Simulation summary

BaRh2Cu3 (Cmcm); r2SCAN; plasma frequency 2.70 eV; rms Fermi velocity 3.23 ×10⁵ m/s; resistivity times mean free path 24.9 ×10⁻¹⁶ Ω m²; lowest plasma frequency 1.12 eV; highest plasma frequency 4.10 eV; resistivity times mean free path along best axis 11.9 ×10⁻¹⁶ Ω m²
ZnS (P3m1); r2SCAN; gap slope with pressure 58.9 meV/GPa; theoretical gap slope with log volume -4.63 eV; theoretical least direct gap slope with log volume -4.63 eV; hydrostatic bulk modulus 78.5 GPa; vs measured: ZnS (phase not stated): pressure slope of the gap = 67 meV/GPa; ZnS (β, F-43m): bulk modulus = 76.6 GPa
AuSr6Ba2 (Fm-3m); r2SCAN; net moment 0.03 μB/atom
Ba2Sb (Cmcm); r2SCAN+rVV10; energy of formation -1.06 eV/atom